hexagonal molybdenum monocarbide (P63/mmc) / BEEF-vdW / cell volume per atom 10.6 Å³ per atom
orthorhombic Ni2Co2Hf3Si5 (Pmm2), at p = 4 GPa / vdW-DF3-opt1 / mean density of states in a window of roughly ±0.4 eV centred on EF 0.581 states/eV per atom
monoclinic ZnCd3S2Te2 (Pm) / Stillinger-Weber (force field) (remark: without LO-TO splitting) / highest Γ-point phonon frequency 397 cm⁻¹
Cd2HgZnTe4 (Pm) / MACE-MPA-0 (machine-learned potential) / G_Hill 13.96 GPa / aggregate Young's modulus Y (VRH) 37.16 GPa / ν (Hill average) 0.331 / speed of sound (longitudinal, polycrystalline) 3.046 km/s / polycrystalline transverse sound velocity 1.532 km/s / Debye temperature from elastic constants 156.5 K
orthorhombic Al3GaP2As2 (Cmm2) / DFT (PBEsol) / cell volume per atom 21.6 Å³ per atom
alpha-lead(II) oxide / vdW-DF-cx / electron band mass 0.29 mₑ
orthorhombic ZnCuPt2 (Cmmm) / DFT (PBEsol) / cell volume per atom 13.6 Å³ per atom
rhombohedral Zn7S2Te5 (R3m) / GW (G0W0 from PBE) / calculated lowest direct bandgap 1.260 eV